Computed values

Boltzmann equation in PET-MAD, on a structure that the potential relaxed and DFT didn't predicts that K3Ag3Ba3P4Se16 (I2_13) (temperature: 300) has a relative coherence contribution to the lattice thermal conductivity at 300 K (BTE, machine-learned potential) of 45.03 %, a four-phonon scattering fraction for heat-carrying phonons at 300 K (BTE, MLIP) of 17.5 %, a MLIP-BTE mean free path Λ_50 at 50% thermal conductivity accumulation at 300 K of 27.9 nm, an a-axis lattice thermal conductivity at 300 K (BTE, machine-learned potential) of 0.44 W m-1 K-1, a bb component of the lattice thermal conductivity tensor at 300 K (BTE with MLIP force constants) of 0.44 W m-1 K-1 and a κ_L,c(300 K) from MLIP + phonon BTE of 0.44 W m-1 K-1.
r2SCAN predicts that a (110) slab of neodymium tungsten chromium boride Nd3WCr2B12 (Cmmm) has a surface energy σ of 2.45 J/m².
HSE06 with spin-orbit coupling where it matters, over all directions gives the barium indium selenide BaIn2Se2 (R-3m) (carriers: both) an effective mass of electrons of 0.44 m₀.
r2SCAN gives paracostibite CoSbS a calculated density of 7.01 g/cm3, a ΔE vs. competing phases of -7 meV atom⁻¹ and an energy of cohesion of 3.78 eV per atom. As measured, it has a density of 7.1 g/cm³ (paracostibite, X-ray density from cell).
r2SCAN with independent particles and HSE06's gap, where absorption reaches 1 per μm gives Mn5TiO12 (Cmmm) (gap: HSE06, wavelength: 193, thickness: 500) an absorption onset (α = 1 μm⁻¹) of 2.06 eV.
Meep, on r2SCAN with the gap of HSE06 predicts that Ag2InBSe4 (I-4) has an ER of the wire-grid polarizer (WGP) at 248 nm of 36.4 dB and a wire grid polarizer transmission (248 nm) of 42 %.
r2SCAN with the gap of HSE06, with independent particles gives Ti3NbO7N (Cm) (gap: HSE06, wavelength: 248, period: 100, width: 30, height: 150) a 248 nm refractive index (RI) of the film of 3.00 and an extinction coefficient κ of the film at a wavelength of 248 nm of 1.41.
AMSET without the carriers' screening of phonons (r2SCAN's bands fitted to HSE06's, with spin-orbit coupling) predicts that the cesium gallium phosphide CsGaP2 (P2_1/c) has a ratio of POP to total scattering rate for holes in the pristine crystal at T = 900 K of 84 %, a best-to-worst-axis S²σ ratio at 900 K from AMSET, at the hole concentration that maximises the best-axis S²σ of 26.8, a doping-optimised p-type AMSET power factor along the most favourable axis at 900 K of 14.9 μW/(cm K²), a σ (p = 10¹⁹ cm⁻³, 900 K, AMSET) of 2 S/cm and a hole mobility at p = 10¹⁹ cm⁻³ and 900 K (AMSET) of 1 cm²/Vs.